Computed values

rhombohedral InVO3 in R3c / HSEsol / total magnetic moment per atom 0.40 μB/atom